Calculated properties

a-InGaZnO4 (cooling rate 270 K/ps), In atom (bonded to 6 O; 3.82 Å from the defect) at an O vacancy holding one H (charge -1; as H on metal; the missing O was bonded to 2 In and 1 Ga; nearest metals In at 1.8 Å, Ga at 2.1 Å, In at 2.4 Å, In at 3.5 Å and Ga at 3.5 Å) by LAK on r2SCAN geometries (remark: such values missed their lab check, which had only other elements; a learned potential made the glass; it may ionize in a larger cell; metals trap two of the electrons, and in HSE06 such forms are almost never as stable as charge +1) → QCC C_Q for In-115 223 MHz